| Crystal | Space group | System | Functional | Result |
|---|---|---|---|---|
| Cs3RhF6 (cesium rhodium fluoride) | C2/m | -1% uniaxial deformation along [010] | SevenNet-0 (machine-learned potential) | strain energy per atom 0.129 meV atom⁻¹; σ_uniaxial (tensile > 0) -0.188 GPa |
| CsKSn2As2 | P3m1 | - | rSCAN | volume 33.9 Å3/atom |